Simulation summary

BMe3 adsorbed on bare NiAl(110), coverage 1.08 per nm², intact; r2SCAN+rVV10 (remark: this method missed its lab check); adsorption energy E_ads (negative = exothermic): -0.36 eV
WI4(ads) on W(110); RPBE//rev-vdW-DF2 (remark: the same calculation in rev-vdW-DF2 missed its lab check; some starts fell apart, so it may be short-lived); E_ads (negative if bound): -4.80 eV; formation energy relative to W(s), HI(g) and H2(g): -5.14 eV
PH3 on amorphous SiO2 bearing 2.1 nm⁻² –OSi(CH3)3 and 2.1 nm⁻² OH, 0.69 intact molecules per nm²; r2SCAN+rVV10 (remark: not checked against measurements; one small patch, and a learned potential made the glass; the surface is metastable, as it has a lower form); adsorption energy E_ads (negative = exothermic): -0.27 eV
benzene adsorbed on Si(100)-(2×1), with one OH and one H on each dimer, and every OH on the same side of the row, 0.85 intact molecules per nm²; HSE06-D3//r2SCAN+rVV10 (remark: not checked against measurements); adsorption energy E_ads (negative = exothermic): -0.45 eV